Ge_Al-La_Al in alpha-aluminum(III) oxide (R-3c, #167) (defect charge of -1) was studied in DFT (r2SCAN), where its net Bader charge of one aluminum atom located 4.3 Å from the centre of the defect equals 2.52 e.
Ge_Al-S_N in AlN (aluminium nitride) (charge 0, atom: Al with 3 N at 1.85 to 1.86 Å and 1 S at 2.25 Å, 2.2 Å from the defect) was studied in DFT (r2SCAN), where its net Bader charge on Al in the ground state equals 2.40 e and its defect-induced change in the Bader charge on aluminum equals -0.01 e.
Within r²SCAN on r²SCAN+rVV10 geometries, a surface Al atom (bonded to 8 Al, and to W of the adsorbate; 0.2 Å below the adsorbate-free surface's top heavy atom) beside the adsorbed product of the step WF6 → WF5* + F* on clean (111) surface of aluminum (surface coverage 0.91 nm⁻²) (remark: the product may have lower forms) is found to have a net Bader charge of the aluminum atom in the ground state of 0.34 e and an atoms-in-molecules (AIM) charge on Al with the core vacancy present and its charge counted of -1.61 e.